Simulation summary

Task: estimate the HISS result for a (11-20)-oriented Be2Zr surface (P6/mmm, #191) (9.5 Å film).
Answer: electron work function 4.00 eV

Task: estimate the TPSS result for a neutral hafnium vacancy defect (VHf) in HfMoN (P3m1, #156) (27-atom cell, from the pure elements) (remark: doubtful: it includes the strain energy of another functional's geometry).
Answer: defect formation energy 3.94 eV

Task: estimate the HSE06 hybrid DFT result for neutral carbon at an interstitial site (C_i) in HfZn8 (I4/mmm, #139) (27-atom cell).
Answer: density of states N(E) averaged over approximately E_F ± 0.4 eV 0.271 states/eV per atom

Q: What does BEEF-vdW give for Mg9LaSc2 (C2/m, #12)?
A: The density of states N(E) averaged over approximately E_F ± 0.4 eV is 0.934 states/eV per atom.

Q: What does HSE06 hybrid DFT give for a (11-20)-oriented AlBiS2 surface (R-3m, #166) (7.0 Å film) (remark: doubtful: it includes the strain energy of another functional's geometry)?
A: The E_surf is 0.29 J m-2.

Q: What does vdW-DF give for a (001)-oriented pyroxene-type FeGeO3 surface (10.0 Å film)?
A: The ionization energy is 4.71 eV.

Q: What does LDA (VWN) give for Sc2InN3 (I4/mmm) (remark: doubtful)?
A: The hole effective mass (harmonic mean over directions) is 0.362 m_e.

Task: estimate the GGA-PBEsol result for a (110)-oriented Sr2ZnPBi surface (Cmc21, #36) (8.5 Å film).
Answer: ionization energy 2.62 eV

Q: What does PET-OMat-S (machine-learned potential) give for the (100) surface of Ir4Pt5 (I4/mmm) (12.4 Å film)?
A: The E_surf is 2.09 J m-2.

Task: estimate the r2SCAN+SOC result for a (101)-oriented NbSiSb surface (P4/nmm, #129) (6.6 Å film).
Answer: density of states N(E) averaged over approximately E_F ± 0.2 eV 0.774 states/eV per atom

Q: What does GGA-PBEsol give for a neutral Te vacancy in Ag2HgSnS3Te (Cm) (32-atom cell, from the pure elements)?
A: The defect formation energy is 0.81 eV.

Task: estimate the GGA-PBEsol result for Ni2GaO4 (I41/amd, #141).
Answer: density of states N(E) averaged over approximately E_F ± 0.4 eV 0.468 states/eV per atom, spin polarisation in the vicinity of the Fermi level 85.96 % and largest atomic spin magnetic moment 1.176 Bohr magnetons